Calculated properties

tetragonal PbTiO3 [P4mm], +1.5% uniaxial strain along [110], other dimensions held; GGA-PBE; calculated lowest direct band-gap energy E$_{dir}$: 2.920 eV